We ran MACE-MPA-0 (machine-learned potential) on Ti2Mo2Ru in I4/mmm (-2.4% uniaxial strain along [100]) and found that its energy relative to the unstrained cell is 10.03 meV/atom and its uniaxial stress, positive in tension is -8.644 GPa.
When Ta6WMo in I4/mmm (+1% biaxial strain in the (110) plane) is calculated with PET-OMAD-S (machine-learned potential), the energy relative to the unstrained cell is 2.211 meV/atom and the mean in-plane stress, positive in tension is 2.130 GPa.
When Ni2CoCuIn2 in P3m1 ((0001) in-plane biaxial strain of +3%, no out-of-plane cell relaxation) is calculated with SevenNet-l3i5 (machine-learned potential), the energy relative to the unstrained cell is 23.31 meV/atom and the mean in-plane stress, positive in tension is 8.183 GPa.
When gamma TiAl (under uniaxial strain of +2.25% in the [110] direction, other dimensions fixed) is calculated with EAM (force field), the energy relative to the unstrained cell is 2.308 meV/atom and the uniaxial stress, positive in tension is 1.682 GPa.
When CrB-type ZrSi (+1.5% [100] uniaxial strain) is calculated with PET-OMAD-S (machine-learned potential), the energy relative to the unstrained cell is 1.761 meV/atom and the uniaxial stress, positive in tension is 2.184 GPa.
We ran PET-OMat-S (machine-learned potential) on MgY2 in I4/mmm ((100) in-plane biaxial strain of +2.25%, no out-of-plane cell relaxation) and found that its energy relative to the unstrained cell is 7.116 meV/atom and its mean in-plane stress, positive in tension is 1.652 GPa.
We ran PET-MAD-S 1.6+D3(BJ) (machine-learned potential) on wurtzite ZnSe (-2.25% [1-100] uniaxial strain) and found that its energy relative to the unstrained cell is 2.788 meV/atom and its uniaxial stress, positive in tension is -1.775 GPa.
When Ir2Cu3Al3 in P3m1 ((0001) in-plane biaxial strain of +1.5%, no out-of-plane cell relaxation) is calculated with PET-OMAD-S (machine-learned potential), the energy relative to the unstrained cell is 7.162 meV/atom and the mean in-plane stress, positive in tension is 5.275 GPa.
When Zr5Sb4 in P63/mcm (-3% biaxial strain in the (11-20) plane) is calculated with PET-OMAD-S (machine-learned potential), the energy relative to the unstrained cell is 27.15 meV/atom and the mean in-plane stress, positive in tension is -7.065 GPa.
When InGa5B2P8 in R3m (-0.8% [0001] uniaxial strain) is calculated with PBEsol, the energy relative to the unstrained cell is 0.791 meV/atom and the uniaxial stress, positive in tension is -1.560 GPa.
When Hg2Zn3Te5 in I-4m2 (-1.5% biaxial strain parallel to (001)) is calculated with SevenNet-l3i5 (machine-learned potential), the energy relative to the unstrained cell is 1.901 meV/atom and the mean in-plane stress, positive in tension is -0.630 GPa.
We ran SevenNet-0 (machine-learned potential) on RhNiAgIn3 in Amm2 ((001) in-plane biaxial strain of +2%, no out-of-plane cell relaxation) and found that its energy relative to the unstrained cell is 8.932 meV/atom and its mean in-plane stress, positive in tension is 3.788 GPa.
We ran r²SCAN on Pb2ZrSnO6 in Pm (+1.5% biaxial strain in the (001) plane) and found that its energy relative to the unstrained cell is 4.420 meV/atom and its mean in-plane stress, positive in tension is 3.511 GPa.
When RuRhCo2Al4 in I4/mmm (+0.75% biaxial strain in the (001) plane) is calculated with SevenNet-l3i5 (machine-learned potential), the energy relative to the unstrained cell is 1.223 meV/atom and the mean in-plane stress, positive in tension is 2.045 GPa.
We ran MACE-MPA-0 (machine-learned potential) on SnWO5 in C2 (+2% [010] uniaxial strain) and found that its energy relative to the unstrained cell is 2.046 meV/atom and its uniaxial stress, positive in tension is 2.615 GPa.
When Pd2Pt2Al in I4/mmm (+1% uniaxial strain along [100]) is calculated with EAM (force field), the energy relative to the unstrained cell is 0.769 meV/atom and the uniaxial stress, positive in tension is 1.593 GPa.
When antipolar orthorhombic HfO2 (under uniaxial strain of +2% in the [100] direction, other dimensions fixed) is calculated with PET-OMAD-S (machine-learned potential), the energy relative to the unstrained cell is 5.143 meV/atom and the uniaxial stress, positive in tension is 7.561 GPa.
When In2Al6AsPSb6 in Cm (-1.5% biaxial strain parallel to (001)) is calculated with r²SCAN, the energy relative to the unstrained cell is 5.085 meV/atom and the mean in-plane stress, positive in tension is -1.925 GPa.
When GeSi2 in P-3m1 (+2.4% biaxial strain parallel to (0001)) is calculated with PBEsol, the energy relative to the unstrained cell is 15.18 meV/atom and the mean in-plane stress, positive in tension is 4.623 GPa.
When FePd7 in Fm-3m ((110) in-plane biaxial strain of +2.25%, no out-of-plane cell relaxation) is calculated with PBEsol, the energy relative to the unstrained cell is 18.93 meV/atom and the mean in-plane stress, positive in tension is 8.942 GPa.
When rocksalt SnSe (+1.5% biaxial strain parallel to (111)) is calculated with PBEsol, the energy relative to the unstrained cell is 2.750 meV/atom and the mean in-plane stress, positive in tension is 1.128 GPa.
When hexagonal diamond Si ([0001], [1-100] shear strain component = +2.25%) is calculated with PET-OMat-S (machine-learned potential), the energy relative to the unstrained cell is 1.749 meV/atom and the shear stress is 1.218 GPa.
When Pb2Sn2S3Te in Pmm2 (-2.4% uniaxial strain along [100]) is calculated with PBEsol, the energy relative to the unstrained cell is 2.868 meV/atom and the uniaxial stress, positive in tension is -1.396 GPa.
When VTiSi4 in F222 (-1.5% biaxial strain parallel to (001)) is calculated with MACE-MPA-0 (machine-learned potential), the energy relative to the unstrained cell is 6.373 meV/atom and the mean in-plane stress, positive in tension is -5.394 GPa.
We ran r2SCAN+D3(BJ) on Sb4Te3 in R-3m (under uniaxial strain of +2.4% in the [0001] direction, other dimensions fixed) and found that its energy relative to the unstrained cell is 1.734 meV/atom and its uniaxial stress, positive in tension is 0.707 GPa.
When ZrTi3O8 in Pm (-1.2% [010] uniaxial strain) is calculated with PET-MAD-S 1.6 (machine-learned potential), the energy relative to the unstrained cell is 1.809 meV/atom and the uniaxial stress, positive in tension is -4.029 GPa.
We ran SevenNet-0 (machine-learned potential) on NaNCO in R3m (-1.2% biaxial strain parallel to (0001)) and found that its energy relative to the unstrained cell is 0.566 meV/atom and its mean in-plane stress, positive in tension is -0.528 GPa.
When wurtzite CuH (-2.4% biaxial strain parallel to (0001)) is calculated with SevenNet-l3i5+D3(BJ) (machine-learned potential), the energy relative to the unstrained cell is 3.097 meV/atom and the mean in-plane stress, positive in tension is -2.384 GPa.
We ran MACE-MPA-0+D3(BJ) (machine-learned potential) on In2Al3PAs4 in Imm2 ((001) in-plane biaxial strain of +3%, no out-of-plane cell relaxation) and found that its energy relative to the unstrained cell is 20.83 meV/atom and its mean in-plane stress, positive in tension is 4.262 GPa.
When famatinite Cu3SbS4 in I-42m (-0.5% uniaxial strain along [001]) is calculated with PET-OMAD-S (machine-learned potential), the energy relative to the unstrained cell is 0.047 meV/atom and the uniaxial stress, positive in tension is -0.161 GPa.
We ran MACE-MPA-0 (machine-learned potential) on NbRh5 in Cmmm ((010) in-plane biaxial strain of -2.4%, no out-of-plane cell relaxation) and found that its energy relative to the unstrained cell is 32.87 meV/atom and its mean in-plane stress, positive in tension is -15.98 GPa.
When Zr6IrSb2 in P-62m (+1.2% biaxial strain parallel to (0001)) is calculated with MACE-MPA-0 (machine-learned potential), the energy relative to the unstrained cell is 3.557 meV/atom and the mean in-plane stress, positive in tension is 2.146 GPa.